| Formula | Case | Theory | Result |
|---|---|---|---|
| gaseous CF2ClI⁻ | doublet, anion of: chlorodifluoroiodomethane | ωB97X-D3(BJ) | Hirshfeld spin population on the Cl atom 0.10; Hirshfeld spin population on the I atom 0.38 |
| gaseous CHClBr | name: bromochloromethyl radical | ωB97X-D3(BJ) | Hirshfeld spin population on the Cl atom 0.17; Hirshfeld spin population on the Br atom 0.15 |
| gaseous CH2ClBr⁻ | doublet, in loosely held pieces, anion of: bromochloromethane | ωB97X-D3(BJ) | Hirshfeld spin population on the Cl atom 0.17; Hirshfeld spin population on the Br atom 0.00 |
| gaseous MoOClBr | name: bromochlorooxomolybdenum | ωB97X-D3(BJ) | Hirshfeld spin population on the Cl atom 0.10; Hirshfeld spin population on the Br atom 0.10 |
| gaseous MoO2Cl(OiPr)⁻ | doublet, anion of: chloro(isopropoxo)dioxomolybdenum | ωB97X-D3(BJ) | Hirshfeld spin population on the Cl atom 0.07; Hirshfeld spin population on the isopropoxo ligand 0.09 |
| gaseous CFClBr | name: bromochlorofluoromethyl radical | ωB97X-D3(BJ) | Hirshfeld spin population on the Cl atom 0.14; Hirshfeld spin population on the Br atom 0.14 |
| gaseous CFClI2⁺ | doublet, rearranged, cation of: chlorofluorodiiodomethane | ωB97X-D3(BJ) | Hirshfeld spin population on the Cl atom 0.00; Hirshfeld spin population on each I atom 0.49 |
| gaseous MoCpCl(CO)2⁻ | doublet, anion of: dicarbonylchloro(cyclopentadienyl)molybdenum | ωB97X-D3(BJ) | Hirshfeld spin population on the Cl atom 0.08; Hirshfeld spin population on each carbonyl ligand 0.09 |